First-principles data

CuNiCr4Se8 (F-43m), neutral Ni vacancy, Ni-rich
functional: DFT-r2SCAN
ΔEf: 1.1 eV